Simulation summary

With LDA, we obtain for the (10-11) surface of Au2Sn3 (space group R-3c) (11.7 Å film) an electron work function of 4.68 eV.
With GGA-PBEsol, we obtain for the PtSnO₄(110) surface (space group I4₁md, no. 109) (4.6 Å film) a γ_surf of 1.50 J m-2.
With GGA-PBEsol, we obtain for a thin (010)-oriented layer of BiScS₂ (about 7 Å thick ({11-20} on the underlying hexagonal axes), with La for the outermost Sc) an avg. NN distance r_NN of 2.603 angstrom, an out-of-plane distance between the outermost atoms of 5.980 angstrom and a distance from a substituted site to the nearest host atom in the film of 2.683 angstrom.
With HISS+SOC, we obtain for the CuFrO(100) surface (space group Cmcm, no. 63) (12.2 Å film) a theoretical band gap of 2.04 eV.
With DD-r2SCANH, we obtain for tantalum substituting for magnesium in NiAs-type magnesium telluride (1 in 36) a theoretical ε(lowest unoccupied) − ε(highest occupied) of 1.020 eV, a total spin moment per cell of 3 μ_B and a largest atomic spin magnetic moment of 1.735 μ_B.
With r²SCAN, we obtain for a neutral vacant molybdenum site (site 4 of 7) in Mo₁₃Ti₃ (space group Amm2, no. 38) (32-atom cell, Ti-rich) a defect formation enthalpy ΔH_f of 3.74 eV.
Calculations on Sn substituting for Si in Mn3Si (space group Fm-3m) (1 in 8) with EV93 (remark: doubtful) yield a total spin moment per cell of 8.003 μ_B.
With HSE, we obtain for Hf8C4N3 (space group C2/m) an electronic density of states near the Fermi level (within about 0.4 eV) of 0.199 states/eV per atom.